First-principles data

Au6Ca5Y (No. 71)
functional: r2SCAN
remark: metallic, and in good metals electrons carry most of the heat
ratio of bulk modulus to shear modulus: 2.45
longitudinal sound velocity: 3.27 km s⁻¹
transverse elastic wave velocity vt: 1.68 km s⁻¹
Debye sound velocity vD: 1.88 km s⁻¹
Debye characteristic temperature: 196 K
minimum lattice thermal conductivity κ_min: 0.45 W/(m K)

B3Zr2 (No. 63)
functional: r2SCAN
elastic tensor component C44: 208 GPa
elastic tensor component C55: 187 GPa
elastic tensor component C66: 203 GPa

CuF5Fr (No. 71)
functional: r2SCAN
density-of-states mass of conduction electrons: 3.6 m₀
conduction band effective density of states Nc at 300 K: 1.7e+20 per cm³
energy separation to the next conduction band of the same spin: 0.42 eV
valence-band hole effective mass: 0.59 m₀
hole density-of-states effective mass: 3.2 m₀
valence-band effective DOS at 300 K: 1.5e+20 per cm³

AsBiIr2Ti2 (No. 6)
functional: r2SCAN
average Ti Bader charge: 1.50 e
average Ir Bader charge: -1.42 e
average Bi Bader charge: 0.08 e
average As Bader charge: -0.25 e

CdGaGd (No. 189)
functional: r2SCAN
bulk elastic modulus: 72 GPa

Al5NbTi2 (No. 139)
functional: r2SCAN
nearest-neighbour Ti–Al distance: 2.75 Å
nearest-neighbour Nb–Al distance: 2.78 Å

Fr5NpO6 (C2/m)
functional: r2SCAN+rVV10
energy above hull (E_hull): 0.0 meV/atom
volumetric mass density: 8.19 g cm⁻³
heat of formation with spin-orbit effects included: -2.185 eV/atom

TlInH (P1)
functional: r2SCAN+rVV10
cell volume per atom: 23.7 Å3/atom

Au4BaMg2Y (No. 166)
functional: r2SCAN
average QTAIM atomic volume of Ba: 28.6 Å³
average QTAIM atomic volume of Y: 15.5 Å³
average QTAIM atomic volume of Mg: 7.2 Å³
average QTAIM atomic volume of Au: 33.2 Å³

Co2Sc2Sn (No. 65)
functional: r2SCAN
Sc 3d partial density of states at the Fermi level per eV per Sc atom: 0.39
Co 3d partial density of states at the Fermi level per eV per Co atom: 0.36
Sn 5s partial density of states at the Fermi level per eV per Sn atom: 0.026
Sn 5p partial density of states at the Fermi level per eV per Sn atom: 0.29

AgMgZnZr (No. 216)
functional: r2SCAN
interband imaginary permittivity ε″ at 3 eV: 6.2
interband imaginary permittivity ε″ at 5 eV: 9.7

ScPdSn2 (P4/mmm)
functional: r2SCAN
plasma frequency: 5.65 eV
Fermi-surface rms average of vF: 7.30 ×10⁵ m/s
product of electrical resistivity ρ and carrier mean free path λ: 11.8 ×10⁻¹⁶ Ω m²
ωp,min: 5.53 eV
maximum Drude plasma frequency: 5.88 eV
ρ × λ (best axis): 10.5 ×10⁻¹⁶ Ω m²